[r2SCAN+rVV10] In8Se3Te12 (space group C2/c, monoclinic): net magnetic moment = 0.00 μB/atom
[r2SCAN] MgPt5Sb (space group P4/mmm, tetragonal): net magnetic moment = 0.00 μB/atom
[PBEsol] Cu2OTi3 (space group P4_132, cubic): bulk modulus = 178 GPa
[r2SCAN] AgAuSe (space group C2/m, monoclinic): formation energy = -0.12 eV/atom
[r2SCAN] Cl7SeV3 (space group P3m1, trigonal): formation energy = -1.52 eV/atom
[the study of a defect (r2SCAN, against HSE06's band edges)] AlIn2P3 (space group I-4m2, tetragonal), Zn-on-In substitution: dopant's formation energy in mid-gap = 0.05 eV
[r2SCAN] Na2TeO3 (space group P21/c), (001) surface: surface energy = 0.30 J/m2
[a fit to the RPA's screening (on r2SCAN's bands)] W7MoSe16 (space group P-6m2): inverse range of the screening = 1.34 Å⁻¹
[r2SCAN] C4Hf3Ta (space group P4/mmm, tetragonal): density = 13.12 g/cm³, energy above competing phases = 18 meV/atom, cohesive energy = 8.22 eV/atom, states at Fermi level = 0.18 per eV per atom
[r2SCAN] C2NbTa2 (space group R-3m, rhombohedral): volume = 12.8 Å³/atom
[a hydrogen-like model (on r2SCAN+rVV10's band mass)] Br2SSr2 (space group P-3m1, trigonal), Cl-on-S substitution (remark: a hydrogen-like estimate): defect's donor level by HSE06, below the conduction-band bottom = 0.19 eV, defect's deepest level by HSE06, from the nearer band edge = 0.19 eV
[the study of adsorption in BEEF-vdW (on RPBE's structures)] Hf2TaRu5B2 (space group P4/mbm), (100) surface: spread of the adsorption energy of H over BEEF-vdW's ensemble = 0.05 eV
[r2SCAN] hafnium germanate (HfGeO4) (space group I4_1/a, tetragonal): density = 8.44 g/cm³, energy above competing phases = -18 meV/atom, cohesive energy = 6.43 eV/atom
[r2SCAN] Ca4N4Ru (space group P-1, triclinic): formation energy = -0.78 eV/atom
[r2SCAN] Sc4SiTe3 (space group P6_3/mmc, hexagonal): formation energy = -1.23 eV/atom
[HSE06] MoO4Sc (space group P-1, triclinic): computed band gap = 1.92 eV